Calculations on a (11-20)-oriented BeGeAs2 surface in P3m1, no. 156 (3.8 Å film) with GGA-PBE yield a conduction band minimum below the vacuum level of 4.12 eV.
With GGA-PBEsol, we obtain for the (010) surface of Li2SbNbO6 in Amm2 (13.3 Å film) a conduction band minimum below the vacuum level of 6.00 eV.
Calculations on the (001) face of altaite (lead telluride) (9.6 Å film) with HSE06@PBE yield a conduction band minimum below the vacuum level of 3.53 eV. In experiments on PbTe (Fm-3m), the electron affinity is 4.7 eV.
With r²SCAN, we obtain for a 2D sheet of In5GaTe6 a conduction band minimum below the vacuum level of 3.84 eV.
With r²SCAN+rVV10, we obtain for a 2D sheet of 1T-tin diselenide in P-3m1, no. 164 (4 layers) a conduction band minimum below the vacuum level of 5.35 eV. As measured, SnSe2 (P-3m1) has an electron affinity of 5.18 eV (n-type).
Calculations on a (11-20)-oriented InAl2BP4 surface in P3m1, no. 156 (3.8 Å film) with PBE0@PBE yield a conduction band minimum below the vacuum level of 3.22 eV.
With r²SCAN, we obtain for a (110) surface slab of cadmium telluride (about 12 Å thick, with Se for the outermost Te) a conduction band minimum below the vacuum level of 4.31 eV.
With GGA-PBE, we obtain for a (10-10)-oriented 4H-silicon carbide surface (8.1 Å film, hydrogen-capped) a conduction band minimum below the vacuum level of 2.28 eV.
With PBE+D3, we obtain for a 2D sheet of BiSbSeTe2 in Pm, no. 6 (2 layers) (remark: doubtful) a conduction band minimum below the vacuum level of 4.22 eV.
With optB88-vdW, we obtain for a sheet of In3GaSe4 in Pm (1 layer) (remark: doubtful) a conduction band minimum below the vacuum level of 4.82 eV.
With GGA-PBEsol, we obtain for the (11-20) surface of Ga2InAsSb2 in P3m1 (4.3 Å film) a conduction band minimum below the vacuum level of 3.81 eV.
With GGA-PBE, we obtain for a (100)-oriented InGa2As3 surface in Imm2, no. 44 (6.1 Å film) a conduction band minimum below the vacuum level of 4.68 eV.
Calculations on a 2D sheet of Bi3SbTe6 in Pm, no. 6 (1 layer) with rev-vdW-DF2 yield a conduction band minimum below the vacuum level of 4.59 eV.
With PBE+D3(BJ), we obtain for a 2D sheet of YLuCl6 in C2, no. 5 (1 layer) a conduction band minimum below the vacuum level of 3.22 eV.
Calculations on the (100) surface of KLaTi2O6 in I-42m (8.3 Å film) with GGA-PBE yield a conduction band minimum below the vacuum level of 3.69 eV.
Calculations on a (001)-oriented scheelite-type zirconium silicate surface (10.6 Å film) with RPBE yield a conduction band minimum below the vacuum level of 3.47 eV.
Calculations on a (110) surface slab of cadmium selenide (about 9 Å thick, with S for the outermost Se) with GGA-PBEsol yield a conduction band minimum below the vacuum level of 4.49 eV.
With revPBE, we obtain for a (010)-oriented beta-NaFeO2-type zinc germanium nitride surface (9.7 Å film) a conduction band minimum below the vacuum level of 4.34 eV.
With GGA-PBE, we obtain for a (11-20)-oriented IGZO surface in R3m, no. 160 (6.6 Å film) a conduction band minimum below the vacuum level of 4.39 eV.
Calculations on a (110)-oriented sodium iodide surface in Fm-3m, no. 225 (4.5 Å film) with GGA-PBE (remark: doubtful: the cell isn't fully relaxed) yield a conduction band minimum below the vacuum level of 2.34 eV. In the lab, NaI (Fm-3m) shows an electron affinity of 1.5 eV.
With RPBE, we obtain for a (010)-oriented ordered Hf0.5Zr0.5O2 surface in Pmmn, no. 59 (5.4 Å film) a conduction band minimum below the vacuum level of 2.12 eV.
Calculations on the (10-10) surface of wurtzite GaAs in P63mc (13.7 Å film) with DFT-LDA yield a conduction band minimum below the vacuum level of 4.23 eV. Experimentally, GaAs (F-43m) has an electron affinity of 4.07 eV (p-type).
With r²SCAN+rVV10, we obtain for a 2D sheet of Hf2SSe2Te in Pm, no. 6 (2 layers) a conduction band minimum below the vacuum level of 4.90 eV.
With GGA-PBEsol, we obtain for a (010)-oriented lanthanum tantalate surface in P2/c, no. 13 (5.7 Å film) a conduction band minimum below the vacuum level of 2.56 eV.